Computed values

| compound | symmetry | functional | result |
|---|---|---|---|
| monoclinic ordered BaAs$_{1.5}$P$_{1.5}$ | Cm | HSE06 | average distance from P to its 2 nearest neighbors 2.308 Å; average distance from As to its 2 nearest neighbors 2.308 Å |
| monoclinic As$_{3}$Ba$_{2}$Ge$_{2}$P | C2 | r2SCAN | average distance from P to its 2 nearest neighbors 2.332 Å; average distance from As to its 2 nearest neighbors 2.439 Å |
| monoclinic AuCuK$_{4}$P$_{2}$ | C2/m | r2SCAN | average distance from P to its 2 nearest neighbors 2.319 Å |
| monoclinic NPSr$_{2}$Zn | P2$_{1}$/m | PBEsol | average distance from P to its 2 nearest neighbors 2.361 Å |